Calculated properties

diyttrium tritelluride (No. 70), (102)-oriented surface by r2SCAN → surface energy 0.48 J/m2
KAgCO3 (Ibca), (021) surface by r2SCAN → surface energy 0.26 J/m2
Ta5Mo (P4/mmm), (110) surface by LDA → surface energy 2.78 J/m2
Ag1 Cu1 Sn1 Te4 Zn1 (No. 82), (101)-oriented surface by r2SCAN+rVV10 → surface energy 0.45 J/m2
Fe1 La1 O6 Te1 (No. 163), (10-11)-oriented surface by r2SCAN (remark: may be polar) → surface energy 1.17 J/m2
CaAu2 (Imma), (121) surface by r2SCAN → surface energy 0.71 J/m2
Y5Si2As2 (Cmce), (001) surface by r2SCAN → surface energy 1.15 J/m2
Ag16 S16 Sn7 Tc1 Te8 (No. 42), (110)-oriented surface by r2SCAN+rVV10 (remark: perhaps lowered by a distortion) → surface energy 0.49 J/m2
BaSbSe2F (P-1), (001) surface by r2SCAN+rVV10 → surface energy 0.17 J/m2
ZrIrSi (Pnma), (112) surface by r2SCAN → surface energy 2.15 J/m2
Ca4 O11 Ti4 (No. 1), (010)-oriented surface by r2SCAN → surface energy 1.09 J/m2
TiAuGa2 (P4/mmm), (100) surface by r2SCAN → surface energy 1.45 J/m2
fluorite-type PtSn2, (211)-oriented surface by r2SCAN → surface energy 0.72 J/m2
AgBiPtS2 (Cmc21), (131) surface by r2SCAN → surface energy 0.47 J/m2
Al1 Cs1 Te2 (No. 140), (301)-oriented surface by r2SCAN+rVV10 → surface energy 0.32 J/m2
Al8 Pd1 Sc2 (No. 123), (001)-oriented surface by LDA → surface energy 1.52 J/m2
dysprosium indate (No. 185), (10-10)-oriented surface by r2SCAN → surface energy 1.24 J/m2
CuCdAlTe3 (Cm), (51-2) surface by r2SCAN → surface energy 0.35 J/m2
TaW2B4 (Immm), (017) surface by r2SCAN → surface energy 2.64 J/m2
Bi3SiS6 (Cmc21), (010) surface by r2SCAN+rVV10 → surface energy 0.24 J/m2
Mo4 Na6 O18 U1 (No. 2), (010)-oriented surface by r2SCAN → surface energy 0.36 J/m2
Cu1 Rb1 Te3 Zr1 (No. 11), (10-1)-oriented surface by r2SCAN+rVV10 → surface energy 0.34 J/m2
Cu2HgSiTeS3 (Cm), (110) surface by r2SCAN → surface energy 0.33 J/m2
ordered Hf0.2Zr0.8C (No. 139), (110)-oriented surface by PBEsol → surface energy 1.85 J/m2
orthorhombic-I HfO2 (Pbca), (011) surface by r2SCAN → surface energy 1.69 J/m2
CuPd5S8 (F-43m), (100) surface by r2SCAN → surface energy 0.64 J/m2
kesterite AgCuZnSnSe4, (213)-oriented surface by r2SCAN+rVV10 (remark: may be polar) → surface energy 0.57 J/m2
Ga15 Mo8 O48 Sc1 (No. 42), (100)-oriented surface by r2SCAN (remark: may be polar) → surface energy 0.87 J/m2
ordered HgSe0.2S0.8 (No. 156), (10-10)-oriented surface by r2SCAN+rVV10 → surface energy 0.31 J/m2
As2 Ga1 Ni8 (No. 71), (011)-oriented surface, nonmagnetic calculation by r2SCAN+rVV10 → surface energy 1.98 J/m2
Ru1 Si24 Ta11 (No. 5), (021)-oriented surface by r2SCAN → surface energy 2.17 J/m2
Cu2Sb-type manganese aluminum germanide (No. 129), (111)-oriented surface by r2SCAN → surface energy 1.20 J/m2